Q: What does MACE-MPA-0 (machine-learned potential) give for Ga4Ta2Sc in I4/mmm?
A: The Hill shear modulus is 60.12 GPa, the VRH-averaged elastic modulus E is 155.1 GPa, the C11 is 186.0 GPa, the C12 is 106.1 GPa, the C13 is 76.41 GPa and the C33 is 219.6 GPa.

Q: What does MACE-MPA-0 (machine-learned potential) give for Fe5RhPt2 in I4/mmm?
A: The Hill shear modulus is 70.79 GPa, the VRH-averaged elastic modulus E is 190.4 GPa, the C11 is 310.6 GPa, the C12 is 95.92 GPa, the C13 is 195.6 GPa and the C33 is 256.6 GPa.

Q: What does EAM (force field) give for Cu3Ni4Co in Cmmm?
A: The Hill shear modulus is 75.29 GPa, the VRH-averaged elastic modulus E is 195.0 GPa, the Poisson's ratio νH in the Hill approximation is 0.295, the isotropic aggregate VP is 5.385 km/s, the polycrystalline shear wave velocity is 2.904 km/s and the θD from the mean sound velocity is 430.6 K.

Task: estimate the PET-OMat-S (machine-learned potential) result for ScAgS2 in P3m1.
Answer: Hill shear modulus 21.27 GPa, VRH-averaged elastic modulus E 57.81 GPa, C11 102.5 GPa, C12 45.04 GPa, C13 53.10 GPa and C33 108.2 GPa